First-principles data

Within r²SCAN+rVV10, an In atom (in CH4InO; bonded to O and C, and to 2 O of the surface) of the adsorbed product of the step O-InMe2* + H2O → O-InMe(OH)* + CH4 (earlier: InMe3 binds at O-H and loses Me as CH4) on hydroxylated rutile SnO₂(110) with surface densities of 4.7 terminal and 4.7 bridging OH per nm² (coverage 0.78 × 10¹⁴ cm⁻²) (remark: the product may have lower forms) is found to have a bond length In-O of 2.07 Å, a bond length In-C of 2.13 Å, a shortest bond length In-O (to the surface) of 2.10 Å, a longest bond length In-O (to the surface) of 2.14 Å and a height above the adsorbate-free surface's top heavy atom of 1.1 Å.